elementary step CH2CCHC* + * → CHCCHC* + H* on Rh(100) by harmonic transition-state theory on r2SCAN+rVV10//rev-vdW-DF2 (remark: the same calculation in rev-vdW-DF2 missed its lab check on barriers) -> log10 of the forward rate coefficient in s⁻¹ at 200 °C 11.3, log10 of the forward rate coefficient in s⁻¹ at 300 °C 11.6, log10 of the forward rate coefficient in s⁻¹ at 400 °C 11.8, common logarithm of the rate constant of the back reaction in s⁻¹ per site, at 300 °C and unit coverages 6.6
reaction Ir(EtCp)(cod)* → Ir(cyclo[CCH2CH2CHCHCH2CH2CH])(EtCp)* + H* on Ir(111) precovered with 3.7 CO per nm², 1.61 nm² cell, cod: 1,5-cyclooctadiene by harmonic transition-state theory on rev-vdW-DF2 (remark: this method missed its lab check on clean surfaces' barriers; may be too fast, as any rise to the separated fragments isn't counted) -> log10 of the forward rate coefficient in s⁻¹ at 200 °C 8.9, log10 of the forward rate coefficient in s⁻¹ at 300 °C 9.6, log10 of the forward rate coefficient in s⁻¹ at 400 °C 10.2